MoCl₅ adsorbed on CO-precovered Mo(110) with 5.3 CO per nm², slab cell with a surface area of 1.12 nm² by r²SCAN+rVV10//rev-vdW-DF2 (remark: the same calculation in rev-vdW-DF2 missed its lab check on clean surfaces; an adsorbed state may be short-lived; it may split as it lands) → adsorption energy (negative values indicate binding) -5.95 eV, change in adsorbate binding energy from the clean surface (positive = weakened, negative = strengthened) 1.00 eV
CH₃CHCH₂ on the Al-terminated (100) surface of NiAl by optB88-vdW//rev-vdW-DF2 (remark: the same calculation in rev-vdW-DF2 missed its lab check) → adsorption energy (negative values indicate binding) -1.77 eV, E_form using CH₄ gas and H₂ gas as references 1.03 eV
SiHCl₃ adsorbed on (111)-oriented, Ni/Si-terminated NiSi after prior adsorption of 6.9 Cl atoms per nm², slab cell with a surface area of 1.16 nm² by RPBE//rev-vdW-DF2 (remark: the same calculation in rev-vdW-DF2 missed its lab check on clean surfaces) → adsorption energy (negative values indicate binding) 0.22 eV, change in adsorbate binding energy from the clean surface (positive = weakened, negative = strengthened) 0.01 eV
SiH₄ on δ-Ni₂Si(100) in the b < a < c setting, Ni-terminated, precovered with CO (5.7 nm⁻²), slab cell with a surface area of 1.05 nm² by rev-vdW-DF2 (remark: this method missed its lab check on clean surfaces; the layer rearranges into a higher form than its reference, and a lower one may exist; it may split as it lands) → adsorption energy (negative values indicate binding) -1.33 eV, change in adsorbate binding energy from the clean surface (positive = weakened, negative = strengthened) 0.37 eV
HNMe2 adsorbed on β-Si3N4(0001) with 6.0 Cl and 6.0 NH per nm², adsorbed without dissociation, 0.67/nm² by RPBE-D3//r²SCAN+rVV10 (remark: not checked against measurements) → E_ads (negative for stable adsorption) -0.29 eV
atomic N adsorbed on Co(0001), with a full layer of H in fcc hollows, coverage 1.19 per nm² by r²SCAN+rVV10 (remark: not checked against measurements; at best metastable, as a reacted form is lower in r2SCAN+rVV10) → E_ads (negative for stable adsorption) -3.43 eV, ΔE_ads relative to ½ N₂(g) 1.37 eV
Co(acac)2 adsorbed on Si-terminated CoSi2(111) precovered with 2.7 acac per nm², 1.49 nm² cell, acac: acetylacetonate by RPBE//rev-vdW-DF2 (remark: the same calculation in rev-vdW-DF2 missed its lab check on clean surfaces; an adsorbed state may be short-lived; the search may have missed a lower arrangement of the layer) → adsorption energy (negative values indicate binding) 0.24 eV
Al(N(CH3)2)3 adsorbed on Al-terminated RuAl(100) precovered with 1.9 tmm per nm², 1.61 nm² cell, tmm: trimethylenemethane by optB88-vdW//rev-vdW-DF2 (remark: the same calculation in rev-vdW-DF2 missed its lab check on clean surfaces) → adsorption energy (negative values indicate binding) -2.45 eV, change in adsorbate binding energy from the clean surface (positive = weakened, negative = strengthened) 0.60 eV
Ti(OiPr)4 adsorbed on bare GaN(10-10), adsorbed without dissociation, 0.55/nm² by r²SCAN+rVV10 (remark: not checked against measurements) → E_ads (negative for stable adsorption) -4.30 eV
Al(dmap)(CH3)2 adsorbed on Al/Cu-terminated θ-CuAl2(101), dmap: 1-dimethylamino-2-propoxide by RPBE//rev-vdW-DF2 (remark: the same calculation in rev-vdW-DF2 missed its lab check) → adsorption energy (negative values indicate binding) -0.19 eV, ΔE_form, energy zero set by solid Al and CH₄, H₂O, NH₃ and H₂ gases 5.62 eV
MeOH adsorbed on α-cristobalite SiO2(101) with 4.9 Si-H per nm², coverage 0.61 per nm², intact by HSE06-D3//r²SCAN+rVV10 (remark: not checked against measurements) → E_ads (negative for stable adsorption) -0.30 eV
octafluorocyclobutane adsorbed on bare Cu(100), coverage 0.99 per nm², intact by r²SCAN+rVV10 (remark: this method missed its lab check) → E_ads (negative for stable adsorption) -0.40 eV